| Formula | Space group | System | Method | Mean atomic volume [Å³/atom] |
|---|---|---|---|---|
| MgScTiCSn | #47 | +0.75% strain applied along the [010] axis | LDA | 16 |
| Ir4LuLaB4N2 | #65 | - | PET-MAD-S 1.6 (machine-learned potential) | 12 |